Simulation summary

interstitial B in the subsurface of Si-terminated ZrSi2(021), c < a < b, 1.6 B nm⁻², lowest-energy site between 2.58 and 5.16 Å below the surface
functional: rev-vdW-DF2
remark: metastable, as a structure with a displaced host atom lies lower
B height above the topmost atoms of the clean surface: -5.78 Å
nearest B–Si separation: 2.04 Å
AIM atomic charge q_B: -1.25 e

α-cristobalite SiO2(101) with 4.9 single silanols per nm², band of the O-H stretch of weakly hydrogen-bonded OH bonded to Si (the lower in wavenumber of 2 such; one mode per cell) at the reacting site after the step O-Hf(C5H5)(OH)2* + H2O → O-Hf(OH)3* + CpH (earlier: HfCp(NMe2)3 binds at O-H and loses NMe2 as HNMe2, then H2O replaces the grafted group's NMe2 with OH, releasing HNMe2 (twice)), 1.6 nm² cell
functional: rev-vdW-DF2
remark: such values missed their lab check in r2SCAN+rVV10; the product may have lower forms
harmonic frequency: 3564 cm⁻¹

Pca2_1 HfO2 (100) slab in vacuum (6 cation layers), polar axis c, 1×2 cell, bare, doped with 1 Ta for Hf and 1 N for O per 51 Å² cell, dopants in the middle layers
functional: one-shot HSE06 on r²SCAN+rVV10 orbitals and geometries
remark: not checked against measurements; the doped film is only metastable
Ta incorporation energy (source: monoclinic TaON, sink: monoclinic HfO2): 0.492 eV per Ta

Pca2_1 HfO2 (101) slab in vacuum (8 cation layers), [001] polar axis, added O coverage of 3 per 36 Å² on each face, bound as peroxide
functional: PBEsol on r²SCAN+rVV10 geometries
remark: not checked against measurements
vacuum level of the positively polarized surface relative to the negatively polarized surface: -2.02 eV

non-crystalline In-Ga oxide of metal composition In:Ga = 2:1, In atom (with a share of the trapped electrons; neighbours O at 2.10, 2.24 and 2.28 Å; nearest metal Ga at 2.63 Å; 2.55 Å from the defect) at interstitial H (charge -1; as a hydroxyl; nearest metals In at 2.6 Å, In at 2.6 Å, In at 2.6 Å, Ga at 2.8 Å and In at 2.9 Å)
functional: r2SCAN meta-GGA
remark: not checked against measurements; a learned potential made the glass; it may ionize in a larger cell; metals trap two of the electrons, and in HSE06 such forms are almost never as stable as charge +1; without the cell's charged background, about 0.2 eV higher per unit of positive charge; with the core hole its sign may differ
In 1s binding energy shift in the initial-state approximation, relative to the In mean in the pristine film: 0.35 eV
ΔEB(In 1s, initial state) with respect to the same site in the defect-free cell: -0.37 eV

the transition state in the aqueous cleavage of the Cd-Se bond of Cd(OH)(H2O)2-SeH (a cluster model of CdSe) by water, 3 further explicit waters, in pure water, hydrolysis; at this point: Cd-Se breaks
functional: ωB97M-V/SMD//B3LYP-D4
Wiberg bond index of the Cd–Se bond to the leaving group: 0.04
partial charge on the central Cd from IAO population analysis: 1.56 e
partial charge on the leaving selenium from intrinsic atomic orbital analysis: -0.85 e

Cu [Fm-3m], solute Au on the (100) surface, unreconstructed, with the step along [011], on the vicinal (9 -1 1) surface with terraces 11.4 Å wide, one Au per 7.6 Å of step, with Au in place of a top-layer Cu atom in the terrace's middle
functional: DFT (PBEsol)
remark: converged only to about 0.04 eV
ΔΦ relative to the clean surface: 0.06 eV

H-covered diamond(001)-2×1, neutral Ge atom on C's site, 1.01 nm² slab cell
functional: rev-vdW-DF2//r²SCAN+rVV10
remark: r2SCAN+rVV10 missed its lab check
ΔE_seg (L9 → L1, surface layer), <0 favourable: -4.66 eV
E_seg(9→2), negative = favourable: -2.87 eV
third-layer segregation energy between the dimer rows, referenced to the ninth layer, negative if favourable: -2.22 eV
energy change on moving the atom from the ninth to the third layer, beneath a dimer row: 0.15 eV
E_seg, 9th → 4th layer, between dimer rows (negative if favorable): -1.31 eV
E_seg(9→4), site below a dimer row, negative = favourable: 0.90 eV

surface reaction SiF4* ⟶ SiF3* + F* over Si-terminated MnP-type RhSi (011) (b < a < c) bearing 15.2 Si per nm² of precoverage, simulation cell of 1.58 nm² in the surface plane
functional: rev-vdW-DF2
remark: this method missed its lab check on clean surfaces' barriers; it binds differently on the clean surface
transition-state destabilization relative to the clean surface, both energies referenced to the gas (positive = less stable): 0.12 eV

atomic H on PtSi(011), Si termination, axis convention b < a < c, precovered by 6.3 Cl per nm², simulation cell of 1.58 nm² in the surface plane
functional: optB88-vdW//rev-vdW-DF2
remark: the same calculation in rev-vdW-DF2 missed its lab check on clean surfaces; the surface itself rearranges
E_form (ref. H2(g)): -0.02 eV
ΔE_ads relative to the clean surface (positive = weaker adsorption): 0.62 eV

non-crystalline Ga-Zn oxide of metal composition Ga:Zn = 1:1, O atom (neighbours Ga at 1.86 Å (which has 4 O), Ga at 1.89 Å (4 O), Zn at 1.97 Å (4 O)), pristine, quenched model 8, 1 eV broadening, energies calibrated against the measured ZnO peak
functional: r²SCAN with half a core hole
remark: such values missed their lab check; a learned potential made the glass
O K-edge absorption threshold (taken at a cross-section of 0.25 Mb): 532.64 eV
intensity-weighted mean energy of the O K-edge absorption (528–548 eV): 538.86 eV
1st peak energy in O K-XANES (of 2 peaks): 537.2 eV
E_peak (O K-edge XAS, 2nd of 2 peaks): 542.4 eV

reaction Ta(N(CH3)2)2* → Ta(N(CH3)2)* + N(CH3)2* on Al-terminated Al3Ta(110) precovered with 17.2 Al per nm², simulation cell of 1.4 nm² in the surface plane
functional: harmonic transition-state theory on optB88-vdW//rev-vdW-DF2
remark: the same calculation in rev-vdW-DF2 missed its lab check on clean surfaces' barriers; the surface itself rearranges; an adsorbed state may be short-lived; a lower path, on which other bonds change too, may exist
log10 kb (s⁻¹ per site, unit coverages) at 300 °C: 3.7